Computed values

MACE-MPA-0 (machine-learned potential) gives In5As3Sb2 in C2/m a formation energy from the elements of -0.02 eV per atom.
r²SCAN-L predicts that Pt2PTe3 in P-3m1 (remark: doubtful: it includes the strain energy of another functional's geometry) has a formation energy from the elements of -0.28 eV per atom.
LDA gives a sheet of VPt2S4Te2 in C2/m (1 layer) (remark: doubtful: it includes the strain energy of another functional's geometry) a formation energy from the elements of -0.39 eV per atom.
HSE06 gives Ta2TiCr3P3 in Amm2 a formation energy from the elements of -0.61 eV per atom.
BEEF-vdW predicts that Mg2Ni4C in I41/amd (remark: doubtful: it includes the strain energy of another functional's geometry) has a formation energy from the elements of -0.15 eV per atom.
r²SCAN+D3(BJ) predicts that RbLuO2 in P63/mmc has a formation energy from the elements of -3.02 eV per atom.
HSE06 predicts that Mo4Rh8Co3Ni in Cm (remark: doubtful: it includes the strain energy of another functional's geometry) has a formation energy from the elements of -0.21 eV per atom.
r2SCAN gives CdZnS2 in P-4m2 a formation energy from the elements of -0.89 eV per atom.
r2SCAN predicts that Pb3S2Te in C2/c has a formation energy from the elements of -0.59 eV per atom.
r2SCAN gives K2AgAuS2 in C2/m a formation energy from the elements of -0.85 eV per atom.
rev-vdW-DF2 predicts that Cs3KNa4Se2Te2 in I4mm (remark: doubtful: it includes the strain energy of another functional's geometry) has a formation energy from the elements of -1.09 eV per atom.
r2SCAN gives Sc2BiO in P4/nmm a formation energy from the elements of -2.02 eV per atom.